Calculated properties

compound & space group & system & theory & remark & result \\
\hline
Li1 Na2 Se6 Y3 & C2/m & - & r2SCAN+rVV10 & - & vibrational free energy (50 K) 26 meV/atom; vibrational free energy (100 K) 22 meV/atom; vibrational free energy (200 K) 0.0 meV/atom; vibrational free energy (298 K) -32 meV/atom; vibrational free energy (600 K) -176 meV/atom; vibrational free energy (1000 K) -426 meV/atom \\
Cu1 Hf1 Mn1 Se4 & Imma & - & DFT (r2SCAN) & - & rms displacement at 298 K (Cu, a) 0.113 Å; rms displacement at 298 K (Cu, b) 0.119 Å; rms displacement at 298 K (Cu, c) 0.120 Å; rms displacement at 298 K (Mn, a) 0.106 Å; rms displacement at 298 K (Mn, b) 0.100 Å; rms displacement at 298 K (Mn, c) 0.106 Å \\
Ag2 In2 Se3 Te1 & C2 & n-type conduction & r2SCAN + SOC & The undoped crystal's own electrons and holes change the coefficient by 10 μV/K or more up to 10¹⁸ per cm³ at 900 K, and the second set's often at heavier doping and lower temperature too. Those values hang on the gap, and on giving electrons and holes the same relaxation time. r2SCAN usually makes a gap too narrow. HSE06 gives these bands a gap of 0.85 eV & Seebeck coefficient at 600 K (doping 1e+18 per cm³) -245 μV/K; Seebeck coefficient at 600 K (doping 1e+19 per cm³) -105 μV/K \\
Ag2 Ba1 F8 Si1 & P2/m & - & DFT (r2SCAN) & - & static permittivity 8.2 \\
Al1 K3 O3 & C2/m & - & DFT (r2SCAN) & - & electron Frohlich coupling 3.26; electron polaron binding 143 meV; electron polaron mass 0.93 m_e; mean longitudinal polar phonon 42 meV \\
Ge1 Li2 S4 Sr1 & I4̄2m & - & DFT (r2SCAN) & - & largest longitudinal e 0.22 C/m²; largest longitudinal d 3.8 pC/N; largest shear d 15.9 pC/N; size of hydrostatic d 0.0 pC/N; largest longitudinal g 45.7 mV m/N; largest thickness coupling k2 0.8 % \\
Ga2 Mg1 Se1 Te3 & P1 & - & r2SCAN and r2SCAN+rVV10 & signs depend on the cell's orientation & electrons' part of the Pockels coefficient (r41) 4.25 pm/V; electrons' part of the Pockels coefficient (r52) 4.18 pm/V; electrons' part of the Pockels coefficient (r63) 4.44 pm/V; electrons' part of the Pockels coefficient (r23) 1.18 pm/V; electrons' part of the Pockels coefficient (r51) -1.04 pm/V; electrons' part of the Pockels coefficient (r13) -1.14 pm/V \\
Cr1 Eu1 O4 & I4₁/amd & - & DFT (r2SCAN) & without LO-TO splitting & top optical phonon 871 cm-1 \\